DFT results

At the DFT (r2SCAN) level, an Si atom occupying an W site in amorphous W₂N (mean across local environments, one per site) (remark: not checked against measurements; a learned potential made the glass; some hops end in hardly any well; sites were chosen for an easy hop of the host's atom) shows a vacancy-mediated migration barrier into an adjacent W vacancy of 1.26 eV.

At the r²SCAN ΔSCF on r²SCAN+rVV10 geometries level, an N atom (in C4H13N2OSn; bonded to 2 C and Sn; one of 2 alike) of the adsorbed product of the step O-Sn(NMe2)3* + H2O → O-Sn(NMe2)2(OH)* + HNMe2 (earlier: Sn(NMe2)4 binds at O-H and loses NMe2 as HNMe2) on (101) face of alpha-cristobalite SiO₂ carrying 4.9 hydroxyls per square nanometre as single silanols (adsorbate coverage of 0.61 per nm²) (remark: not checked against measurements; the product may have lower forms) shows a N 1s BE shift vs. N bonded to 2 C and Sn in Sn(NMe2)4(g) of 0.79 eV, a N 1s BE shift (initial-state only, vs. N bound to 2 C and Sn in TDMASn gas) of 1.27 eV and a final-state (screening) part of the N 1s shift (relative to N bonded to 2 C and Sn in gaseous Sn(NMe2)4) of -0.48 eV.